Formula & Case & Functional & Remark & Segregation energy at the most stable site, relative to a substitutional site in bulk Cu (negative = favorable segregation) [eV] \\
\hline
fcc Cu Σ3(112)[1$\bar{1}$0] symmetrical tilt grain boundary with Zr solute & area per solute atom of 0.63 nm² & r2SCAN & this method missed its lab check & -0.71 \\